DFT results

clean (111) surface of rhodium, band of the symmetric Rh-F stretch of F bonded to three Rh (one mode per cell) at the reacting site before the step F* + BF2* → BF3 (earlier: BF3 dissociates at its bond to F), simulation cell of 1.0 nm² | r2SCAN+rVV10 (remark: not checked against measurements) | integrated IR absorption intensity per cell, polarised along the surface normal 4.4 km/mol
(001) facet of monoclinic ZrO2 hydroxylated to 7.5 bridging OH sites per nm², band of the rock of CH3 bonded to Si (mixed with the antisymmetric Si-C stretch of CH3 bonded to Si; bend of OH bonded to two Zr; the 3rd highest in wavenumber of 3 such; 2 modes per cell) at the reacting site after the step O-H* + SiMe3(NMe2) → O-SiMe3* + HNMe2, simulation cell of 1.1 nm² | PBEsol (remark: not checked against measurements; the product may have lower forms) | integrated IR absorption intensity per cell, polarised along the surface normal 9.0 km/mol
pristine β-Ga2O3(010), band of the rock of CH3 bonded to N (the 2nd highest in wavenumber of 3 such; one mode per cell) at the reacting site after the step SiMe3(NMe2) → SiMe3* + NMe2*, simulation cell of 1.4 nm² | r2SCAN+rVV10 (remark: not checked against measurements; the product may have lower forms) | integrated IR absorption intensity per cell, polarised along the surface normal 0.1 km/mol
β-Si3N4(0001) with 6.0 NH2/nm² and 6.0 NH/nm², band of the antisymmetric N-H stretch of NH2 bonded to Si (one mode per cell) at the reacting site after the step Ru(dmbd)(CO)3 → Ru(dmbd)(CO)2* + CO (dmbd = 2,3-dimethylbutadiene), simulation cell of 1.5 nm² | PBEsol (remark: not checked against measurements; the product may have lower forms) | integrated IR absorption intensity per cell, polarised along the surface normal 0.6 km/mol
bare Mo(110), band of the rock of CH3 bonded to O (2 modes per cell) at the reacting site before the step OMe* + H* → MeOH (earlier: MeOH dissociates at a bond to H), 1.1 nm² cell | rev-vdW-DF2 (remark: not checked against measurements) | integrated IR absorption intensity per cell, polarised along the surface normal 0.2 km/mol
clean Si0.5Ge0.5(001)-2×1 slab, band of the Si-Si stretch of SiH3 bonded to Si (mixed with the motion of the slab's own bonds; one mode per cell) at the reacting site after the step Si2H6(g) → Si2H5* + H* (at the two atoms of one dimer (bare Si and bare Si)), simulation cell of 2.5 nm² | rev-vdW-DF2 (remark: not checked against measurements; the product may have lower forms) | integrated IR absorption intensity per cell, polarised along the surface normal 0.0 km/mol
amorphous SiO2 surface model (OH coverage = 4.1 nm⁻²), band of the scissor of CH2 bonded to C and Si (one mode per cell) at the reacting site after the step O-H* + O-Si(nPr)Cl2* → (O)2Si(nPr)Cl* + HCl (earlier: Si(nPr)Cl3 binds at O-H and loses Cl as HCl), simulation cell of 1.5 nm² | r2SCAN+rVV10 (remark: not checked against measurements; one small patch, and a learned potential made the glass; the product may have lower forms) | integrated IR absorption intensity per cell, polarised along the surface normal 4.4 km/mol
clean (111) surface of aluminum, band of the rock of CH3 bonded to N (mixed with the antisymmetric N-C stretch of CH3 bonded to N; the 3rd highest in wavenumber of 3 such; 7 modes per cell) at the reacting site after the step Hf(NMe2)4 → Hf(NMe2)3* + NMe2*, simulation cell of 1.1 nm² | r2SCAN+rVV10 (remark: not checked against measurements; the product may have lower forms) | integrated IR absorption intensity per cell, polarised along the surface normal 1.1 km/mol
otherwise H-covered Ge(110), band of the bend of GeH bonded to three Ge (4 modes per cell) beside the reacting site before the step H2S(g) → SH* + H* (at two bonded surface atoms (bare Ge and bare Ge)), 1.4 nm² cell | r2SCAN+rVV10 (remark: not checked against measurements) | integrated IR absorption intensity per cell, polarised along the surface normal 2.4 km/mol
bare α-Al2O3(0001), band of the antisymmetric N-C stretch of CH3 bonded to N (the higher in wavenumber of 2 such; one mode per cell) at the reacting site after the step SiMe2(NMe2)2 → SiMe2(NMe2)* + NMe2*, 1.4 nm² cell | rev-vdW-DF2 (remark: not checked against measurements; other bonds also changed, which the equation doesn't show; the product may have lower forms) | integrated IR absorption intensity per cell, polarised along the surface normal 0.0 km/mol
clean (0001) surface of ruthenium, band of the in-plane vibration of H bonded to three Ru (the higher in wavenumber of 2 such; one mode per cell) at the reacting site before the step OMe* + H* → MeOH (earlier: MeOH dissociates at a bond to H), simulation cell of 1.0 nm² | r2SCAN+rVV10 (remark: not checked against measurements) | integrated IR absorption intensity per cell, polarised along the surface normal 0.2 km/mol
hydroxylated monoclinic HfO2(-111), with 2.3 terminal OH and 2.3 bridging OH per nm², band of the skeletal bend at Si bonded to C, two Cl and two O (one mode per cell) at the reacting site after the step O-H* + Si(nPr)Cl3 → O-Si(nPr)Cl2* + HCl, 1.3 nm² cell | r2SCAN+rVV10 (remark: not checked against measurements; the product may have lower forms) | integrated IR absorption intensity per cell, polarised along the surface normal 0.0 km/mol
hydroxylated hexagonal La2O3(0001) with 10.0 × 10¹⁴ OH per cm², band of the O-H stretch of weakly hydrogen-bonded OH bonded to Hf and two La (one mode per cell) at the reacting site after the step O-H* + O-HfCl3* → (O)2HfCl2* + HCl (earlier: HfCl4 binds at O-H and loses Cl as HCl), simulation cell of 1.2 nm² | PBEsol (remark: not checked against measurements; one of several forms of this termination; the product may have lower forms) | integrated IR absorption intensity per cell, polarised along the surface normal 1.1 km/mol
bare Ir(111), band of the Ir-C stretch of CH3 bonded to Ir (one mode per cell) at the reacting site after the step SiMe3* → SiMe2* + Me* (earlier: SiMe3(NMe2) dissociates at its bond to NMe2), 1.0 nm² cell | rev-vdW-DF2 (remark: not checked against measurements; the product may have lower forms) | integrated IR absorption intensity per cell, polarised along the surface normal 0.0 km/mol
clean Si0.75Ge0.25(001)-2×1 slab, band of the rock of SiH2 bonded to two Si (mixed with the motion of the slab's own bonds; torsion of SiH2 bonded to Si; the lower in wavenumber of 2 such; one mode per cell) at the reacting site after the step Si2H6(g) → Si2H5* + H* (at the two atoms of one dimer (bare Si and bare Si)), simulation cell of 2.4 nm² | rev-vdW-DF2 (remark: not checked against measurements; the product may have lower forms; less sure, as it couples to atoms that were held) | integrated IR absorption intensity per cell, polarised along the surface normal 0.8 km/mol
amorphous InGaZnO4 surface model (OH coverage = 6.9 nm⁻²), band of the bend of OH bonded to Ga and W (the 3rd highest in wavenumber of 3 such; one mode per cell) at the reacting site after the step O-WF5* + H2O → O-WF4(OH)* + HF (earlier: WF6 binds at O-H and loses F as HF), simulation cell of 1.2 nm² | PBEsol (remark: not checked against measurements; one small patch, and a learned potential made the glass; the product may have lower forms) | integrated IR absorption intensity per cell, polarised along the surface normal 8.5 km/mol